* ZrTiO4, (100) thin film, about 8 Å thick: rSCAN VBM depth below vacuum 7.19 eV
* (110) CoPt2Ni surface in Pmmm, 8.6 Å film: PW91 work function φ 5.26 eV
* C15 ZrZn2: PBEsol (remark: doubtful) density of states within about 0.4 eV of the Fermi energy 0.945 states/eV per atom
* MnFe2Co2 in C2/m, (001) surface, 13.3 Å film: MEAM (force field) surface formation energy 2.18 J m⁻²
* Au2SnS3 in Cc, neutral sulfur-on-gold antisite defect (SAu) (site 1 of 2), 36-atom cell, from the pure elements: PET-OMat-S (machine-learned potential) formation energy 1.37 eV
* Ga3SbAs2 in P3m1, germanium replacing antimony (GeSb) (site 1 of 2), 12.5% Ge: PBE+D3 (remark: doubtful) net magnetic moment of the simulation cell (spin only) 0.000 μB, largest on-site spin moment 0.000 μB
* InSb in P3m1, neutral indium-on-antimony antisite defect (InSb), 36-atom cell, In-rich: SevenNet-0 (machine-learned potential) formation energy 0.53 eV
* V4Fe4Bi3Sb in P-43m: r2SCAN electron effective mass m* 0.64 m₀
* (001) TiPt8 surface in I4/mmm, 7.9 Å film: rev-vdW-DF2 density of states within about 0.2 eV of the Fermi energy 1.025 states/eV per atom
* AlGaSb2 in P-4m2: r2SCAN ΔH_mix relative to GaSb (F-43m) and AlSb (F-43m) 4.091 meV atom⁻¹
* Fe3CoPtNi in P3m1, neutral cobalt-on-iron antisite defect (CoFe) (next to 3 Co, 6 Fe, 3 Ni and 2 Pt), 36-atom cell: LDA mean outward relaxation of the nearest neighbours around the defect -0.002 Å, maximum atomic displacement in the host lattice 0.015 Å
* InAl3C3 in P-6m2: r2SCAN density of states within about 0.4 eV of the Fermi energy 0.215 states/eV per atom
* IrCu in P-6m2, (11-20) surface, 6.6 Å film: PBEsol surface formation energy 2.54 J m⁻²
* CaBe2Ge2-type LaNi2As2: PBE (remark: doubtful: it includes the strain energy of another functional's geometry) formation energy -0.87 eV per atom
* W2MoN3 in P-6m2, neutral vacancy on the tungsten sublattice (VW), under +2% of biaxial strain in the (0001) plane, 24-atom cell: r2SCAN+SOC density of states within about 0.4 eV of the Fermi energy 0.438 states/eV per atom
* HfTiO4 in C2/m: PBE calculated band-gap energy 2.75 eV; vs measured: HfTiO4 (orthorhombic, Pbcn): optical gap 3.42 eV (film, annealed, indirect allowed transition, XPS Hf:Ti 0.38:0.62, optical absorption)
* Nb2C in P-3m1, nitrogen replacing carbon (NC), 1 in 9: MACE-MPA-0 (machine-learned potential) ΔE_sub -0.72 eV
* LiCu2F5 in Cmcm: revPBE calculated band-gap energy 0.00 eV
* BaAg2SnSe4 in I222, cadmium replacing silver (CdAg), 25% Cd: PBE length of lattice vector a 7.210 Å, cell parameter along the b axis 7.678 Å, c 8.565 Å, relative change in volume per atom 0.379 %
* InAl3As2Sb2 in Pm: PBEsol calculated band-gap energy 0.59 eV
* SrLaPd4As4 in C2/m: PET-OMat-S (machine-learned potential) (remark: without LO-TO splitting) highest Γ-point phonon frequency 214 cm-1
* (001) Ruddlesden-Popper Ba2ZrO4 surface in I4/mmm, 20.2 Å film: HSE06@PBE VBM depth below vacuum 5.01 eV
* (010) chalcostibite CuSbS2 surface, 9.6 Å film: PW91 VBM depth below vacuum 4.99 eV; vs measured: CuSbS2 (Pnma): ionisation energy 4.98 eV (thermally treated, after in vacuo surface cleaning, residual Na and oxide, XPS)
* PtPd5GeSi2 in P1: r2SCAN+rVV10 density of states within about 0.4 eV of the Fermi energy 0.218 states/eV per atom